DFT results

According to r2SCAN, ZrMoGe<sub>2</sub>Sb<sub>2</sub> (P4mm, #99) has a mass density of 8.164 g cm⁻³, a mean nearest-neighbour (NN) spacing of 2.779 Å, an a-axis length of 3.751 Å, a lattice parameter c of 8.327 Å and a ⟨d⟩ from the Mo site to its 9 NNs of 2.823 Å.

At the r2SCAN+rVV10 level, Sn<sub>2</sub>Bi<sub>2</sub>STe<sub>4</sub> (R3m, #160) shows a mass density of 6.825 g cm⁻³, a mean nearest-neighbour (NN) spacing of 2.976 Å, an a-axis length of 4.312 Å, a lattice parameter c of 54.29 Å and a ⟨d⟩ from the Sn site to its 3 NNs of 2.844 Å.

According to PBEsol, YGaTe<sub>2</sub> (yttrium gallium telluride) (Amm2, #38) has a mass density of 6.730 g cm⁻³, a mean nearest-neighbour (NN) spacing of 2.845 Å, an a-axis length of 4.300 Å, a lattice constant b of 4.187 Å, a lattice parameter c of 11.34 Å and a ⟨d⟩ from the Ga site to its 7 NNs of 2.964 Å.

At the PBEsol level, V<sub>2</sub>NbMoSi<sub>4</sub> (vanadium niobium molybdenum silicide) (Pmm2, #25) shows a mass density of 5.990 g cm⁻³, a mean nearest-neighbour (NN) spacing of 2.542 Å, an a-axis length of 3.052 Å, a lattice constant b of 7.781 Å, a lattice parameter c of 4.705 Å and a ⟨d⟩ from the Nb site to its 12 NNs of 2.749 Å.

According to r2SCAN, CdGa<sub>2</sub>S<sub>4</sub> (cadmium gallium sulfide) (P-42m, #111) has a mass density of 3.964 g cm⁻³, a mean nearest-neighbour (NN) spacing of 2.330 Å, an a-axis length of 5.223 Å, a lattice parameter c of 5.837 Å and a ⟨d⟩ from the Ga site to its 4 NNs of 2.297 Å. Measurements on CdGa2S4 (tetragonal chalcopyrite type, I-4) find a density of 4.032 g/cm³ (calculated from lattice parameters).

According to HSE06, Rb2PbF2Cl2 (I4/mmm) has a mass density of 4.045 g cm⁻³, a mean nearest-neighbour (NN) spacing of 2.812 Å, an a-axis length of 4.825 Å, a lattice parameter c of 17.18 Å and a ⟨d⟩ from the Rb site to its 9 NNs of 3.405 Å.

According to r2SCAN, the Cu-Ga-Sn compound Cu<sub>2</sub>Ga<sub>2</sub>Sn (P-3m1, #164) has a mass density of 7.348 g cm⁻³, a mean nearest-neighbour (NN) spacing of 2.525 Å, an a-axis length of 4.144 Å, a lattice parameter c of 5.853 Å and a ⟨d⟩ from the Cu site to its 7 NNs of 2.600 Å.

According to r2SCAN, LaCuGe<sub>2</sub>Si (I4mm, #107) has a mass density of 6.570 g cm⁻³, a mean nearest-neighbour (NN) spacing of 2.588 Å, an a-axis length of 4.519 Å, a lattice parameter c of 9.303 Å and a ⟨d⟩ from the Cu site to its 5 NNs of 2.477 Å.

According to r2SCAN, Ga2Al5InN8 (Pm) has a mass density of 4.637 g cm⁻³, a mean nearest-neighbour (NN) spacing of 1.907 Å, an a-axis length of 5.129 Å, a lattice constant b of 6.362 Å, a lattice parameter c of 5.501 Å and a cell angle beta (conventional cell) of 90.16 degrees.

According to r2SCAN, GaAl<sub>2</sub>P<sub>3</sub> (gallium aluminum phosphide) (P6<sub>3</sub>mc, #186) has a mass density of 2.928 g cm⁻³, a mean nearest-neighbour (NN) spacing of 2.366 Å, an a-axis length of 3.859 Å, a lattice parameter c of 19.05 Å and a ⟨d⟩ from the P site to its 4 NNs of 2.369 Å.

At the r2SCAN level, zinc-blende BeSe (F-43m) (-0.8% biaxial strain in the (110) plane) shows a mass density of 4.288 g cm⁻³, a mean nearest-neighbour (NN) spacing of 2.223 Å, a d<sub>min</sub>(Se–first shell) of 2.223 Å, a distance from selenium to the furthest atom in its first coordination sphere of 2.233 Å and a lattice strain Δd/d<sub>0</sub> of the (110) planes of 0.384 %. In experiments on unstrained BeSe (sphalerite, F-43m), the density is 4.315 g/cm³.

According to r2SCAN, the Ni-Cu-Al compound NiCuAl (Imm2, #44) has a mass density of 7.024 g cm⁻³, a mean nearest-neighbour (NN) spacing of 2.484 Å, an a-axis length of 2.700 Å, a lattice constant b of 3.275 Å, a lattice parameter c of 7.978 Å and a ⟨d⟩ from the Ni site to its 12 NNs of 2.559 Å.

At the HSE06 level, Li5Cl4F (R-3m) shows a mass density of 2.170 g cm⁻³, a mean nearest-neighbour (NN) spacing of 2.446 Å, an a-axis length of 3.496 Å, a lattice parameter c of 42.39 Å and a ⟨d⟩ from the Cl site to its 6 NNs of 2.510 Å.

At the r2SCAN+rVV10 level, SnSeTe (P6<sub>3</sub>mc, #186) shows a mass density of 6.121 g cm⁻³, a mean nearest-neighbour (NN) spacing of 2.815 Å, an a-axis length of 3.970 Å, a lattice parameter c of 12.93 Å and a ⟨d⟩ from the Sn site to its 6 NNs of 2.838 Å.

At the r2SCAN level, Cs<sub>2</sub>MgTiTe<sub>4</sub> (cesium magnesium titanium telluride) (I-42m, #121) shows a mass density of 4.477 g cm⁻³, a mean nearest-neighbour (NN) spacing of 2.914 Å, an a-axis length of 9.305 Å, a lattice parameter c of 7.269 Å and a ⟨d⟩ from the Ti site to its 4 NNs of 2.640 Å.

According to r2SCAN, ScVN<sub>2</sub> (scandium vanadium nitride) (R-3m, #166) has a mass density of 5.270 g cm⁻³, a mean nearest-neighbour (NN) spacing of 2.113 Å, an a-axis length of 3.014 Å, a lattice parameter c of 14.89 Å and a ⟨d⟩ from the V site to its 6 NNs of 2.088 Å.

At the r2SCAN level, LaAuZn2 (R3m) shows a mass density of 8.896 g cm⁻³, a mean nearest-neighbour (NN) spacing of 2.764 Å, an a-axis length of 4.414 Å, a lattice parameter c of 15.49 Å and a ⟨d⟩ from the Au site to its 10 NNs of 2.934 Å.

According to r2SCAN, Ti2Se (P63/mmc) has a mass density of 5.513 g cm⁻³, a mean nearest-neighbour (NN) spacing of 2.592 Å, an a-axis length of 3.284 Å, a lattice parameter c of 11.27 Å and a ⟨d⟩ from the Ti site to its 6 NNs of 2.710 Å.

At the r2SCAN level, TaCuSi<sub>2</sub> (tantalum copper silicide) (P4/nmm, #129) shows a mass density of 8.999 g cm⁻³, a mean nearest-neighbour (NN) spacing of 2.491 Å, an a-axis length of 3.571 Å, a lattice parameter c of 8.700 Å and a ⟨d⟩ from the Ta site to its 12 NNs of 2.760 Å.

According to r2SCAN, the V-W-Rh compound V<sub>2</sub>WRh (P4/mmm, #123) has a mass density of 11.51 g cm⁻³, a mean nearest-neighbour (NN) spacing of 2.620 Å, an a-axis length of 3.041 Å, a lattice parameter c of 6.061 Å and a ⟨d⟩ from the V site to its 8 NNs of 2.631 Å.

According to r2SCAN, Mn5Rh (P-62m) has a mass density of 9.524 g cm⁻³, a mean nearest-neighbour (NN) spacing of 2.460 Å, an a-axis length of 4.369 Å, a lattice parameter c of 3.983 Å and a ⟨d⟩ from the Rh site to its 12 NNs of 2.510 Å.

At the r2SCAN level, the Ag-Zn-Al compound AgZn<sub>2</sub>Al (Pmmn, #59) shows a mass density of 7.174 g cm⁻³, a mean nearest-neighbour (NN) spacing of 2.690 Å, an a-axis length of 4.811 Å, a lattice constant b of 5.410 Å, a lattice parameter c of 4.724 Å and a ⟨d⟩ from the Ag site to its 10 NNs of 2.779 Å.

According to r2SCAN, the Zr-Ti-Al compound Zr<sub>2</sub>Ti<sub>3</sub>Al (R-3m, #166) has a mass density of 5.109 g cm⁻³, a mean nearest-neighbour (NN) spacing of 2.847 Å, an a-axis length of 5.355 Å, a lattice parameter c of 13.86 Å and a ⟨d⟩ from the Ti site to its 12 NNs of 2.967 Å.

According to r2SCAN, Mg<sub>2</sub>ZnSeTe<sub>2</sub> (I-4m2, #119) has a mass density of 4.209 g cm⁻³, a mean nearest-neighbour (NN) spacing of 2.631 Å, an a-axis length of 4.372 Å, a lattice parameter c of 18.50 Å and a ⟨d⟩ from the Mg site to its 4 NNs of 2.687 Å.